Computed values

When tetragonal Y2Ni4GeSb3 (space group P-4m2) is calculated with r2SCAN, the 4p-projected electron count per Ge site in the occupied bands is 3.0, the occupied Ge 4p band center relative to the Fermi level is -3.86 eV, the 5s-projected electron count per Sb site in the occupied bands is 1.5, the occupied Sb 5s band center relative to the Fermi level is -10.49 eV, the 5p-projected electron count per Sb site in the occupied bands is 3.7 and the occupied Sb 5p band center relative to the Fermi level is -4.15 eV. We ran r2SCAN on orthorhombic Ta2As (space group Pnnm) and found that its bulk modulus K is 209 GPa. When SrRh2P2 (space group I4/mmm) is calculated with r2SCAN, the resistivity–mean free path product along the worst axis is 17.9 ×10⁻¹⁶ Ω m². When trigonal Rh3SBr7 (space group P3m1) is calculated with r2SCAN+rVV10 shifted to the HSE06 gap, the ordinary-ray index of refraction at a wavelength of 589 nm is 3.26 and the n (E ∥ c, λ = 589 nm) is 2.94. When monoclinic AgRhF5 (space group C2/c) is calculated with r2SCAN, the fully spin-polarised energy range at the top of the valence band is 0.28 eV and the absolute difference between majority- and minority-spin CBM energies is 0.81 eV. When CsBiCuCl6 (space group C2) is calculated with r2SCAN+rVV10, the electron effective mass m* is 7.90 m_e. We ran r2SCAN on orthorhombic CuHfTiS4 (space group Imma) and found that its volume is 18.9 A^3/atom. When monoclinic Ti5P2 (space group C2/c) is calculated with r2SCAN, the ε1 at 633 nm is -0.78 and the imaginary permittivity ε″ at 633 nm is 24. When triclinic TaH6C2O2Br3 (space group P-1) is calculated with r2SCAN+rVV10, the 2p-projected electron count per O site in the occupied bands is 4.7, the occupied O 2p band center relative to the valence band maximum is -4.46 eV, the 4p-projected electron count per Br site in the occupied bands is 5.3 and the occupied Br 4p band center relative to the valence band maximum is -1.32 eV. When Ca2Mg2PuN4 (space group C2/m) is calculated with r2SCAN shifted to the HSE06 gap, the refractive index (589 nm, 18° from c) is 2.50, the index of refraction at 19° to the b-axis for a wavelength of 589 nm is 2.80 and the real part of the refractive index at 589 nm with the electric field 28° off the a axis is 3.03. When Ag4Au5 (space group I4/mmm) is calculated with r2SCAN, the Fermi-level DOS including spin-orbit effects is 0.30 per eV per atom. When hexagonal Hf5CuPb3 (space group P63/mcm) is calculated with r2SCAN, the Drude plasma frequency is 2.85 eV, the rms electron group velocity at EF is 3.06 ×10⁵ m/s, the λ × ρ0 is 20.1 ×10⁻¹⁶ Ω m², the ωp,min is 1.85 eV, the largest intraband plasma frequency is 4.19 eV and the ρλ product along the best axis is 10.1 ×10⁻¹⁶ Ω m². We ran r2SCAN+rVV10 on monoclinic Cs2Rb3TlBr6 (space group C2/m) and found that its nearest-neighbour bond length d(Rb–Br) is 3.38 Å, its nearest-neighbour bond length d(Tl–Br) is 3.40 Å and its nearest-neighbour bond length d(Cs–Br) is 3.52 Å. When monoclinic LaPd9Zn3 (space group C2/m) is calculated with r2SCAN, the DOS at EF is 0.35 per eV per atom. We ran r2SCAN on orthorhombic BaPt2Ga4 (space group Immm) and found that its 5p-projected electron count per Ba site in the occupied bands is 5.9, its occupied Ba 5p band center relative to the Fermi level is -13.21 eV, its 5d-projected electron count per Pt site in the occupied bands is 9.0, its occupied Pt 5d band center relative to the Fermi level is -3.32 eV, its 4s-projected electron count per Ga site in the occupied bands is 1.2 and its occupied Ga 4s band center relative to the Fermi level is -6.49 eV. We ran r2SCAN+rVV10 on C8H16N6S2 (space group C2/c) and found that its electron effective mass along [100] is 1.3 m_e and its electron effective mass me* along the b direction is 2.0 m_e.